First-principles data

We ran MACE-MPA-0+D3(BJ) (machine-learned potential) on Al3TaO7 (Cmmm) and found that its average volume per atom is 10.5 Å^3/atom.

When CuAu-I-type Ga2AsSb (biaxially strained by -2.4% in the (001) plane) is calculated with MACE-MPA-0 (machine-learned potential), the average volume per atom is 26.1 Å^3/atom.